First-principles data

Crystal; Space group; Method; Lattice contribution to the thermal conductivity along a at 300 K (Boltzmann transport, r2SCAN functional) [W m-1 K-1]; Lattice contribution to the thermal conductivity along b at 300 K (Boltzmann transport, r2SCAN meta-GGA) [W m-1 K-1]; c-axis lattice thermal conductivity at 300 K from the Boltzmann transport equation with r2SCAN [W m-1 K-1]; Mean free path above which phonons carry half of the heat at 300 K (Boltzmann transport, r²SCAN) [nm]; Isotopically pure average lattice thermal conductivity at 300 K (r2SCAN, BTE) [W m-1 K-1]; Four-phonon (4ph) share of scattering among the phonons responsible for heat transport at 300 K from the Peierls–Boltzmann equation in r2SCAN [%]
triclinic ordered Li2Ge1.5Si0.5O5; P1; DFT-r2SCAN; 11.32; 7.94; 9.27; 89.6; 9.56; 11.0
SnWO4; Pnna; DFT-r2SCAN; 1.90; 1.64; 1.62; 1.6; 1.73; 20.0
tetragonal Ga3CuP2Se2; P-4m2; r²SCAN+rVV10; 13.58; 13.58; 7.23; 152.3; 11.71; 12.6
triclinic Ga2BaSiSe6; P1; DFT-r2SCAN; 0.68; 0.73; 0.68; 14.0; 0.72; 14.3